PW91 gives CsN6W2 (No. 227) (at p = 7.5 GPa) a density of states within about 0.4 eV of the Fermi level of 0.944 states/eV per atom.
PBEsol gives MnGa4 (Im-3m) (+2.4% biaxial strain in the (001) plane) a density of 6.384 g/cm³, a mean distance to the nearest neighbour of 2.417 Å, a shortest distance from Mn to its first shell of neighbours of 2.417 Å, a longest distance from Mn to its first shell of neighbours of 2.417 Å and a strain normal to the (001) plane of -1.449 %.
PBE gives GeSi2N4 (P21/m) (-1% biaxial strain in the (001) plane) a calculated band gap of 3.6 eV.
r2SCAN gives Ba2O6RuV (No. 123) ([100]–[001] shear strain: +2.4%) a density of states within about 0.2 eV of the Fermi level of 0.242 states/eV per atom and a largest spin moment on one atom of 1.069 μB.